{"formula": "Ag7 Cu2", "sg": "C2/m", "xc": "r²SCAN+SOC", "electronic density of states near the Fermi level (within about 0.4 eV) [states/eV per atom]": 0.272}
{"formula": "In1 S1 Sb1 Se2", "case": "Se(In) (q = 0) center in a sheet, supercell of 35 atoms", "xc": "HSE", "theoretical largest gap near EF [eV]": 0.795, "theoretical E_gap (HOMO-LUMO) [eV]": 0.795, "total spin moment per cell [Bohr magnetons]": 1, "maximum site-projected spin moment [Bohr magnetons]": 0.197}
{"formula": "Cu1 Gd1 O3(100)", "sg": "Pnma", "case": "film 9.4 angstroms in thickness", "xc": "r²SCAN", "maximum site-projected spin moment [Bohr magnetons]": 6.931}
{"formula": "Co1 Cr3", "sg": "Pm-3n", "xc": "r²SCAN-L", "electronic density of states near the Fermi level (within about 0.4 eV) [states/eV per atom]": 1.137, "near-EF spin polarization [%]": -0.68, "maximum site-projected spin moment [Bohr magnetons]": 1.090}
{"formula": "Co4 Ir1 Ni3(11-20)", "sg": "P3m1", "case": "film 6.3 angstroms in thickness", "xc": "r²SCAN", "electronic density of states near the Fermi level (within about 0.2 eV) [states/eV per atom]": 0.980, "near-EF spin polarization [%]": -52.34, "maximum site-projected spin moment [Bohr magnetons]": 2.146}
{"formula": "TaC", "sg": "P63/mmc", "xc": "rev-vdW-DF2", "electronic density of states near the Fermi level (within about 0.4 eV) [states/eV per atom]": 0.388}
{"formula": "famatinite (Cu3SbS4)", "case": "Au(Sb) center, 1 in every 4 substituted", "xc": "GGA-PBEsol", "electronic density of states near the Fermi level (within about 0.4 eV) [states/eV per atom]": 0.421}
{"formula": "Cs2 I6 U1", "sg": "P-3m1", "xc": "HSE", "total magnetic moment per atom [μ_B/atom]": 0.22}
{"formula": "Zr2AuC", "sg": "P63/mmc", "case": "neutral C vacancy, 32-atom cell, from the pure elements", "xc": "HSE", "remark": "doubtful: it includes the strain energy of another functional's geometry", "formation energy E_f [eV]": 2.39}
{"formula": "InCrS3", "sg": "Cmc21", "xc": "PET-OMat-S (machine-learned potential)", "remark": "doubtful: it includes the strain energy of another functional's geometry", "formation energy [eV per atom]": -0.57}
{"formula": "Ag1 Co3 Ni2(11-20)", "sg": "P-6m2", "case": "film 7.6 angstroms in thickness", "xc": "GGA-PBEsol", "total magnetic moment per atom [μ_B/atom]": 1.08}
{"formula": "Be2 Ge1 P4 Sn1", "sg": "I-4", "case": "Pb(Ge) center, 1 in every 4 substituted", "xc": "SCAN", "theoretical largest gap near EF [eV]": 0.894, "theoretical E_gap (HOMO-LUMO) [eV]": 0.894}
{"formula": "hexagonal VB2", "case": "Cr(V) center, 1 in every 8 substituted", "xc": "HSE", "electronic density of states near the Fermi level (within about 0.4 eV) [states/eV per atom]": 0.269}
{"formula": "InGa3N4", "sg": "I-42m", "case": "neutral Ga-on-In antisite, 32-atom cell, from the pure elements", "xc": "r²SCAN", "formation energy E_f [eV]": -1.08}
{"formula": "Be1 Cd4 S1 Te4", "sg": "Cm", "xc": "r²SCAN", "volume per atom [Å³/atom]": 30.6}
{"formula": "Mn2 S4 V1", "sg": "C2/m", "xc": "HSE", "electronic density of states near the Fermi level (within about 0.2 eV) [states/eV per atom]": 0.233, "near-EF spin polarization [%]": 100, "maximum site-projected spin moment [Bohr magnetons]": 4.313}
{"formula": "Co1 Ni2 Si6", "sg": "C2/m", "case": "Ga(Si) center (4-fold site), 1 in every 24 substituted", "xc": "r²SCAN", "electronic density of states near the Fermi level (within about 0.4 eV) [states/eV per atom]": 0.156}
{"formula": "Ga3 Pu1", "sg": "P63/mmc", "case": "Zn(Ga) center, 1 in every 18 substituted", "xc": "DFT-LDA", "remark": "not the ground state", "electronic density of states near the Fermi level (within about 0.4 eV) [states/eV per atom]": 1.851, "near-EF spin polarization [%]": 74.98, "total spin moment per cell [Bohr magnetons]": 31.71, "maximum site-projected spin moment [Bohr magnetons]": 4.776}
{"formula": "rhombohedral silver fulminate (AgNCO)", "case": "Sb(C) center, 1 in every 6 substituted", "xc": "r²SCAN", "remark": "doubtful", "relative change in volume per atom [%]": 2.538}
{"formula": "Al3 As5 Ga5 P3", "sg": "P3m1", "case": "Si(Ga) center (site 1 of 5), 1 in every 15 substituted", "xc": "MACE-MPA-0 (machine-learned potential)", "substitution energy [eV]": 0.83}
{"formula": "Nb1 O7 Y3", "sg": "C2221", "xc": "GGA-PBEsol", "volume per atom [Å³/atom]": 13.1}
{"formula": "Hg1 S3 Se1 Zn3", "sg": "P3m1", "case": "Ag(Hg) center (next to 4 S), 25% Ag doping", "xc": "r²SCAN", "lattice constant a [Å]": 3.916, "lattice parameter c [Å]": 26.09, "average distance from the dopant site to its 4 nearest neighbors [Å]": 2.467, "relative change in volume per atom [%]": -0.882}
{"formula": "Al1 Ga4 Rh1", "sg": "I4/mcm", "xc": "r²SCAN", "theoretical density [g/cc]": 6.886, "mean NN distance [Å]": 2.572, "lattice constant a [Å]": 6.389, "lattice parameter c [Å]": 9.659, "mean separation ⟨d⟩ between rhodium and its 10 closest neighbors [Å]": 2.604}
{"formula": "Ag1 Co3 Cu2", "sg": "P3m1", "xc": "optB88-vdW", "electronic density of states near the Fermi level (within about 0.2 eV) [states/eV per atom]": 0.749, "near-EF spin polarization [%]": -56.86, "maximum site-projected spin moment [Bohr magnetons]": 1.634}